Calculated properties

α-AgGaO2 (R-3m), Al substituting for Ga, 1 in 13
functional: PBEsol
substitution energy E_sub: -2.82 eV

CaIr2B2 (Fddd), (010) surface, 9.2 Å film
functional: HSE06
work function φ: 4.50 eV

TiZrSn2O6 (I4mm, No. 107)
functional: LDA
remark: doubtful
effective mass of electrons: 0.99 m0

Ga2CuInO4 (C2/m, No. 12), neutral point defect Ga_Cu, 32 atoms/cell
functional: r2SCAN
D(E) averaged from about 0.4 eV below to about 0.4 eV above EF: 0.143 states/eV per atom

SnTi2N(11-20) surface (P6_3/mmc, No. 194), film 4.7 angstroms in thickness
functional: HSE03
remark: doubtful: it includes the strain energy of another functional's geometry
surface formation energy: 1.61 J/m²

Sn2Ag4Se5 (R-3m, No. 166)
functional: HISS
theoretical E_gap: 0.00 eV

AgAuCa6 (I4/mmm, No. 139)
functional: r2SCAN
E_f: -0.29 eV/atom

Ga2SrSe2Te2 (Cccm, No. 66), point defect Sb_Se, substituted fraction x = 1/8
functional: MACE-MPA-0 (machine-learned potential)
substitution energy E_sub: 1.89 eV

NiLa2N2 (I4/mmm, No. 139), neutral point defect V_N, relative to the pure elements, supercell of 25 atoms
functional: HSE06
remark: doubtful: it includes the strain energy of another functional's geometry
ΔEf: 2.65 eV

LaRhGe (I41md), (110) surface, 12.2 Å film
functional: HSE06
work function φ: 3.40 eV

K2TeBr4I2 (I4/m, No. 87), point defect Se_Te, substituted fraction x = 1/4
functional: mBEEF
remark: doubtful: it includes the strain energy of another functional's geometry
substitution energy E_sub: 1.52 eV

Cu2Pd5Sb (Fmmm, No. 69)
functional: r2SCAN
cell parameter a: 9.223 angstrom
length of lattice vector b: 9.230 angstrom
cell parameter along the c axis: 11.34 angstrom